First-principles data

compound  symmetry  functional  remark  result  experiment
GaMn4Nb4Sb3  P-43m  PBE  -  largest atom-resolved magnetic moment 1.80 μ_B; μ_0M_s 0.32 T; abs((N_↑ − N_↓)/(N_↑ + N_↓)) at E_F 91 %; energy gain of the FM state over the most stable alternative spin configuration 58 meV per magnetic atom  -
GaBa5  P-62m  r²SCAN  -  largest atom-resolved magnetic moment 0.17 μ_B; μ_0M_s 0.00 T; abs((N_↑ − N_↓)/(N_↑ + N_↓)) at E_F 0.0 %  -
Au2Ti  I4/mmm  r²SCAN  -  largest atom-resolved magnetic moment 0.65 μ_B; μ_0M_s 0.00 T; abs((N_↑ − N_↓)/(N_↑ + N_↓)) at E_F 0.0 %; energy gain of the FM state over the most stable alternative spin configuration -18 meV per magnetic atom  -
YCrF6  R-3  r2SCAN+U  -  largest atom-resolved magnetic moment 2.39 μ_B; μ_0M_s 0.00 T; energy gain of the FM state over the most stable alternative spin configuration -0.5 meV per magnetic atom  -
L10 AlMn  -  r²SCAN  -  largest atom-resolved magnetic moment 3.16 μ_B; μ_0M_s 0.00 T; abs((N_↑ − N_↓)/(N_↑ + N_↓)) at E_F 0.0 %; energy gain of the FM state over the most stable alternative spin configuration -48 meV per magnetic atom  AlMn (phase not stated): saturation magnetisation 0.73 T; AlMn (τ, P4/mmm): ordered moment 1.94 μB (for Mn)
Ni4CuO5  C2/m  r²SCAN  -  largest atom-resolved magnetic moment 1.57 μ_B; μ_0M_s 0.00 T; energy gain of the FM state over the most stable alternative spin configuration -94 meV per magnetic atom  -
Ba2BrF2  P4mm  optB86b-vdW  -  largest atom-resolved magnetic moment 0.06 μ_B; μ_0M_s 0.08 T; abs((N_↑ − N_↓)/(N_↑ + N_↓)) at E_F 50 %  -
SnRh2Dy  Fm-3m  r²SCAN  4f moments left out  largest atom-resolved magnetic moment 0.36 μ_B; μ_0M_s 0.12 T; abs((N_↑ − N_↓)/(N_↑ + N_↓)) at E_F 17 %; energy gain of the FM state over the most stable alternative spin configuration 11 meV per magnetic atom  -
CsScI3  P63/mmc  r²SCAN  -  largest atom-resolved magnetic moment 0.46 μ_B; μ_0M_s 0.00 T; energy gain of the FM state over the most stable alternative spin configuration -33.3 meV per magnetic atom  -
IrNiFe2  I4/mmm  r²SCAN  -  largest atom-resolved magnetic moment 3.14 μ_B; μ_0M_s 0.00 T; abs((N_↑ − N_↓)/(N_↑ + N_↓)) at E_F 0.0 %; energy gain of the FM state over the most stable alternative spin configuration -17 meV per magnetic atom  -
ordered Ba0.5Sr0.5NiP  P-3m1  r²SCAN  the magnetic order is undecided  largest atom-resolved magnetic moment 0.09 μ_B; μ_0M_s 0.02 T; abs((N_↑ − N_↓)/(N_↑ + N_↓)) at E_F 26 %; energy gain of the FM state over the most stable alternative spin configuration 1 meV per magnetic atom  -
GaCu2Ti2  P4/mbm  r²SCAN  -  largest atom-resolved magnetic moment 0.32 μ_B; μ_0M_s 0.00 T; abs((N_↑ − N_↓)/(N_↑ + N_↓)) at E_F 0.0 %; energy gain of the FM state over the most stable alternative spin configuration -7 meV per magnetic atom  -
LiO2  I4/mmm  optB86b-vdW  -  largest atom-resolved magnetic moment 0.28 μ_B; μ_0M_s 0.00 T; energy gain of the FM state over the most stable alternative spin configuration -9 meV per magnetic atom  -
Rh2UB2C  I4/mmm  r²SCAN  the magnetic order is undecided  largest atom-resolved magnetic moment 1.99 μ_B; μ_0M_s 0.00 T; abs((N_↑ − N_↓)/(N_↑ + N_↓)) at E_F 0.0 %; energy gain of the FM state over the most stable alternative spin configuration 0.0 meV per magnetic atom  -
MnCl3  C2/c  r2SCAN+rVV10  -  largest atom-resolved magnetic moment 3.68 μ_B; μ_0M_s 0.55 T; energy gain of the FM state over the most stable alternative spin configuration 10 meV per magnetic atom  -
FeTlLi2F6  R-3  r2SCAN+U  -  largest atom-resolved magnetic moment 4.10 μ_B; μ_0M_s 0.00 T; energy gain of the FM state over the most stable alternative spin configuration -1 meV per magnetic atom  -
CdBaLi8  C2/m  r2SCAN+rVV10  -  largest atom-resolved magnetic moment 0.07 μ_B; μ_0M_s 0.01 T; abs((N_↑ − N_↓)/(N_↑ + N_↓)) at E_F 16 %  -
AuMn2NaP2  I4mm  HSE06  -  largest atom-resolved magnetic moment 4.10 μ_B; μ_0M_s 0.00 T  -
Pt2IrO6  C2/m  r²SCAN  -  largest atom-resolved magnetic moment 0.37 μ_B; μ_0M_s 0.00 T; energy gain of the FM state over the most stable alternative spin configuration -14 meV per magnetic atom  -
InNbTi2  Fm-3m  r²SCAN  -  largest atom-resolved magnetic moment 0.58 μ_B; μ_0M_s 0.00 T; abs((N_↑ − N_↓)/(N_↑ + N_↓)) at E_F 0.0 %; energy gain of the FM state over the most stable alternative spin configuration -6 meV per magnetic atom  -
MnGe3Se4  R3m  r2SCAN+rVV10  -  largest atom-resolved magnetic moment 4.43 μ_B; μ_0M_s 0.00 T; energy gain of the FM state over the most stable alternative spin configuration -64.1 meV per magnetic atom  -
Ta2CuBe3  R-3m  r²SCAN  the magnetic order is undecided  largest atom-resolved magnetic moment 0.26 μ_B; μ_0M_s 0.00 T; abs((N_↑ − N_↓)/(N_↑ + N_↓)) at E_F 0.0 %; energy gain of the FM state over the most stable alternative spin configuration -3 meV per magnetic atom  -
Co2MnB4  Immm  r²SCAN  -  largest atom-resolved magnetic moment 2.41 μ_B; μ_0M_s 0.00 T; abs((N_↑ − N_↓)/(N_↑ + N_↓)) at E_F 0.0 %; energy gain of the FM state over the most stable alternative spin configuration -82 meV per magnetic atom  -
Cu2Sr3O6  I4/mmm  r²SCAN  -  largest atom-resolved magnetic moment 0.68 μ_B; μ_0M_s 0.00 T; abs((N_↑ − N_↓)/(N_↑ + N_↓)) at E_F 0.0 %; energy gain of the FM state over the most stable alternative spin configuration -39 meV per magnetic atom  -